Formula & Space group & Method & Ca-site V$_{zz}$ [×10²¹ V/m²] & EFG asymmetry parameter η at the Ca site & Absolute value of eQV_zz/h at the calcium nucleus [MHz] & Highest zero-field quadrupole resonance frequency of the Ca nuclei [MHz] & Y-site V$_{zz}$ [×10²¹ V/m²] & EFG asymmetry parameter η at the Y site \\
\hline
CaY$_2$Au$_4$Al & R$\bar{3}$m & r2SCAN & -1.83 & 0.00 & 1.81 & 0.387 & 4.71 & 0.00 \\